Computed values

Compound  Space group  Case  Theory  Result  observed
Cr5GaGe2  I4/mcm  double counting: fixed, kelvin: 600  PBEsol+DMFT at 600 K with a fixed double counting  magnetic-ion PDOS normalized to the total DOS at the poorer DMFT gap edge (0 when the gap is absent or determined by a wide band) 0.0 %  -
mercury indium telluride Hg5In2Te8  I-4m2  -  r²SCAN+rVV10  volume per atom 34.7 Å3/atom  -
Mn-Fe-Al compound Mn5Fe4Al3  C2/m  -  DFT-r2SCAN  net magnetic moment μ 2.32 μB/atom  -
ytterbium zirconium fluoride Yb3ZrF10  Cmcm  -  PBE0  E_form -3.92 eV/atom  -
potassium lead chromium oxide K2PbCr2O8  R-3m  -  DFT-r2SCAN  net magnetic moment μ 0.00 μB/atom  -
iron aluminum silicide Fe6AlSi  P4/mmm  -  DFT-r2SCAN  volume per atom 11.1 Å3/atom  -
HfTiCN  R3m  -  DFT-r2SCAN  net magnetic moment μ 0.00 μB/atom  -
K3BP2  R-3c  -  DFT-PBE  calculated density 1.68 g/cm^3; E_hull (compound itself excluded from the hull) 9 meV per atom; cohesive energy of the solid 3.04 eV/atom  K3BP2 (monoclinic): density 1.802 g/cm³ (single crystal, X-ray density)